non-crystalline arsenic-tellurium (27 at.% As and 73 at.% Te) by r2SCAN+rVV10 (remark: a learned potential made the glass) => ⟨Z*⟩ of As 1.12 e, ⟨Z*⟩ of Te -0.41 e
non-crystalline Ga14.3Sn12.4In10.9O62.5 by r2SCAN+rVV10 (remark: a learned potential made the glass) => ⟨Z*⟩ of Ga 3.04 e, ⟨Z*⟩ of In 3.30 e, ⟨Z*⟩ of O -2.06 e, ⟨Z*⟩ of Sn 3.99 e
amorphous As26Te40Se34 by r2SCAN+rVV10 (remark: a learned potential made the glass) => ⟨Z*⟩ of As 1.75 e, ⟨Z*⟩ of Se -1.43 e, ⟨Z*⟩ of Te 0.07 e
amorphous Zr67Y26Si7 oxynitride with 36% N by r2SCAN+rVV10 (remark: a learned potential made the glass) => ⟨Z*⟩ of N -3.23 e, ⟨Z*⟩ of O -2.65 e, ⟨Z*⟩ of Si 3.34 e, ⟨Z*⟩ of Y 3.96 e, ⟨Z*⟩ of Zr 4.88 e
non-crystalline La37.1Hf3.2O54.9N4.8 by r2SCAN+rVV10 (remark: a learned potential made the glass) => ⟨Z*⟩ of Hf 4.59 e, ⟨Z*⟩ of La 4.05 e, ⟨Z*⟩ of N -3.33 e, ⟨Z*⟩ of O -2.71 e
non-crystalline germanium-silicon-tellurium-selenium (23 at.% Ge, 5 at.% Si, 62 at.% Te and 10 at.% Se) by r2SCAN+rVV10 (remark: a learned potential made the glass) => ⟨Z*⟩ of Ge 2.12 e, ⟨Z*⟩ of Se -1.63 e, ⟨Z*⟩ of Si 2.29 e, ⟨Z*⟩ of Te -0.70 e
non-crystalline SiB:H (6 at.% Si, 60 at.% B and 34 at.% H, 1.976 g/cm3) by r2SCAN+rVV10 (remark: a learned potential made the glass) => ⟨Z*⟩ of B -0.03 e, ⟨Z*⟩ of H -0.31 e, ⟨Z*⟩ of Si 2.32 e
non-crystalline germanium-tellurium-selenium (30 at.% Ge, 36 at.% Te and 34 at.% Se) by r2SCAN+rVV10 (remark: a learned potential made the glass) => ⟨Z*⟩ of Ge 2.32 e, ⟨Z*⟩ of Se -1.59 e, ⟨Z*⟩ of Te -0.39 e
non-crystalline In28.8Hf7.7Ga1.9O61.5 by r2SCAN+rVV10 (remark: a learned potential made the glass) => ⟨Z*⟩ of Ga 3.01 e, ⟨Z*⟩ of Hf 4.86 e, ⟨Z*⟩ of In 3.31 e, ⟨Z*⟩ of O -2.25 e
amorphous Sn80Al20 oxide by r2SCAN+rVV10 (remark: a learned potential made the glass) => ⟨Z*⟩ of Al 3.00 e, ⟨Z*⟩ of O -2.04 e, ⟨Z*⟩ of Sn 4.11 e
amorphous In13Ge10Se61Te16 by r2SCAN+rVV10 (remark: a learned potential made the glass) => ⟨Z*⟩ of Ge 2.48 e, ⟨Z*⟩ of In 2.99 e, ⟨Z*⟩ of Se -1.25 e, ⟨Z*⟩ of Te 0.82 e
non-crystalline boron-carbon-nitrogen (55 at.% B, 33 at.% C and 12 at.% N, 3.109 g/cm3) by r2SCAN+rVV10 (remark: a learned potential made the glass; the glass is under strong stress) => ⟨Z*⟩ of B 1.30 e, ⟨Z*⟩ of C -1.33 e, ⟨Z*⟩ of N -2.30 e
non-crystalline Al29.9Ti8.4O61.7 by r2SCAN+rVV10 (remark: a learned potential made the glass) => ⟨Z*⟩ of Al 2.93 e, ⟨Z*⟩ of O -2.00 e, ⟨Z*⟩ of Ti 4.24 e
non-crystalline In24.4Ga15.6O60 by r2SCAN+rVV10 (remark: a learned potential made the glass) => ⟨Z*⟩ of Ga 2.98 e, ⟨Z*⟩ of In 3.26 e, ⟨Z*⟩ of O -2.10 e
non-crystalline Si22.8Al14O57N6.3 by r2SCAN+rVV10 (remark: a learned potential made the glass) => ⟨Z*⟩ of Al 2.76 e, ⟨Z*⟩ of N -2.02 e, ⟨Z*⟩ of O -1.73 e, ⟨Z*⟩ of Si 3.18 e
amorphous Si80Ca20 oxynitride with 52% N by r2SCAN+rVV10 (remark: a learned potential made the glass) => ⟨Z*⟩ of Ca 2.43 e, ⟨Z*⟩ of N -2.27 e, ⟨Z*⟩ of O -1.93 e, ⟨Z*⟩ of Si 3.15 e
non-crystalline Si26.1Mg17.4O30.5N26 by r2SCAN+rVV10 (remark: a learned potential made the glass) => ⟨Z*⟩ of Mg 2.06 e, ⟨Z*⟩ of N -2.22 e, ⟨Z*⟩ of O -1.90 e, ⟨Z*⟩ of Si 3.07 e
non-crystalline Al22.3Sc8.5Si7.7O61.5 by r2SCAN+rVV10 (remark: a learned potential made the glass) => ⟨Z*⟩ of Al 2.79 e, ⟨Z*⟩ of O -1.89 e, ⟨Z*⟩ of Sc 3.48 e, ⟨Z*⟩ of Si 3.21 e
non-crystalline SiN:H (54 at.% Si, 12 at.% N and 34 at.% H, 2.168 g/cm3) by r2SCAN+rVV10 (remark: a learned potential made the glass) => ⟨Z*⟩ of H -0.53 e, ⟨Z*⟩ of N -2.96 e, ⟨Z*⟩ of Si 0.98 e
non-crystalline Al33.5Hf5.4O61.1 by r2SCAN+rVV10 (remark: a learned potential made the glass) => ⟨Z*⟩ of Al 2.82 e, ⟨Z*⟩ of Hf 4.48 e, ⟨Z*⟩ of O -1.95 e
non-crystalline Al29.9La6.3Ti3.1O60.6 by r2SCAN+rVV10 (remark: a learned potential made the glass) => ⟨Z*⟩ of Al 2.80 e, ⟨Z*⟩ of La 4.02 e, ⟨Z*⟩ of O -2.02 e, ⟨Z*⟩ of Ti 4.21 e
non-crystalline Sn19.1Ga8.7Si7O65.2 by r2SCAN+rVV10 (remark: a learned potential made the glass) => ⟨Z*⟩ of Ga 3.10 e, ⟨Z*⟩ of O -1.96 e, ⟨Z*⟩ of Si 3.38 e, ⟨Z*⟩ of Sn 4.05 e
amorphous Hf80Y11Mg9 oxide by r2SCAN+rVV10 (remark: a learned potential made the glass) => ⟨Z*⟩ of Hf 4.90 e, ⟨Z*⟩ of Mg 2.17 e, ⟨Z*⟩ of O -2.45 e, ⟨Z*⟩ of Y 3.88 e
non-crystalline Ti22.4Nb6.5Si2La1.6O67.5 by r2SCAN+rVV10 (remark: a learned potential made the glass) => ⟨Z*⟩ of La 4.54 e, ⟨Z*⟩ of Nb 6.23 e, ⟨Z*⟩ of O -2.57 e, ⟨Z*⟩ of Si 4.13 e, ⟨Z*⟩ of Ti 5.20 e
amorphous Al69Ti31 oxide by r2SCAN+rVV10 (remark: a learned potential made the glass) => ⟨Z*⟩ of Al 2.99 e, ⟨Z*⟩ of O -2.08 e, ⟨Z*⟩ of Ti 4.41 e
amorphous Al76Y12Zr12 oxide by r2SCAN+rVV10 (remark: a learned potential made the glass) => ⟨Z*⟩ of Al 2.78 e, ⟨Z*⟩ of O -1.99 e, ⟨Z*⟩ of Y 3.69 e, ⟨Z*⟩ of Zr 4.53 e
non-crystalline Si40.8Sr2.1O4N53.1 by r2SCAN+rVV10 (remark: a learned potential made the glass) => ⟨Z*⟩ of N -2.43 e, ⟨Z*⟩ of O -2.08 e, ⟨Z*⟩ of Si 3.25 e, ⟨Z*⟩ of Sr 2.57 e
amorphous Si57H43 at 1.769 g/cm³ by r2SCAN+rVV10 (remark: a learned potential made the glass) => ⟨Z*⟩ of H -0.53 e, ⟨Z*⟩ of Si 0.40 e
non-crystalline Si4N2O5 by r2SCAN+rVV10 (remark: a learned potential made the glass; the cells have voids) => ⟨Z*⟩ of N -2.03 e, ⟨Z*⟩ of O -1.72 e, ⟨Z*⟩ of Si 3.17 e
amorphous La30Zr29Al24Hf17 oxide by r2SCAN+rVV10 (remark: a learned potential made the glass) => ⟨Z*⟩ of Al 2.85 e, ⟨Z*⟩ of Hf 4.90 e, ⟨Z*⟩ of La 4.19 e, ⟨Z*⟩ of O -2.41 e, ⟨Z*⟩ of Zr 4.86 e